First-principles data

GeSi2 (P-3m1, No. 164) (biaxially strained by +3% in the (0001) plane, cell otherwise fixed) was studied in HSE12, where its computed energy band gap equals 1.2 eV. Within LDA, MoCu2Al (P4/mmm) is found to have a volume of 13 Å^3/atom. Within r2SCAN, NaAg2BiBr6 (R3) is found to have a formation energy per atom of -1.0 eV atom⁻¹. Within HSE06, CsBaCl3 (P4/mbm, No. 127) (with the lattice vectors of CsSrCl3) is found to have a computed energy band gap of 6.6 eV.